Computed values

DFT (PBEsol) predicts that GaCoF6 (R-3) has a vt (polycrystal) of 3.050 km/s and a Debye characteristic temperature from elastic data of 434.4 K. SevenNet-0 (machine-learned potential) predicts that Ta2CoRu5 (I4/mmm) has a vt (polycrystal) of 1.715 km/s and a Debye characteristic temperature from elastic data of 237.9 K. HISS predicts that KBiIn2I5Cl (P1) has a vt (polycrystal) of 0.727 km/s and a Debye characteristic temperature from elastic data of 68.58 K. DFT (PBEsol) gives La4NiPt3Bi4 (P-43m) a vt (polycrystal) of 1.857 km/s and a Debye characteristic temperature from elastic data of 207.9 K. PET-OMAD-S (machine-learned potential) predicts that MgCdZn4Se2Te4 (C222) has a vt (polycrystal) of 1.919 km/s and a Debye characteristic temperature from elastic data of 211.3 K. DFT (PBEsol) gives Hf2Ti3VIn2C2 (Fmmm) a vt (polycrystal) of 3.151 km/s and a Debye characteristic temperature from elastic data of 418.8 K. DFT (r2SCAN) predicts that ordered Ba0.5Ca0.5Eu2 (P4/mmm) has a vt (polycrystal) of 1.269 km/s and a Debye characteristic temperature from elastic data of 116.3 K. DFT (r2SCAN) predicts that GaAlP2 (P21/m) has a vt (polycrystal) of 4.088 km/s and a Debye characteristic temperature from elastic data of 491.2 K. DFT (PBEsol) gives Sn2GeSiO8 (C2/m) a vt (polycrystal) of 4.322 km/s and a Debye characteristic temperature from elastic data of 657.6 K. DFT (PBEsol) predicts that ordered CdAs0.25P1.75 (P2) has a vt (polycrystal) of 2.397 km/s and a Debye characteristic temperature from elastic data of 283.6 K. SevenNet-0+D3(BJ) (machine-learned potential) gives BaSrZn2O4 (Pmn21) a vt (polycrystal) of 2.687 km/s and a Debye characteristic temperature from elastic data of 363.6 K. DFT (PBEsol) gives BaPbC4N4S4 (C2) a vt (polycrystal) of 1.721 km/s and a Debye characteristic temperature from elastic data of 212.1 K.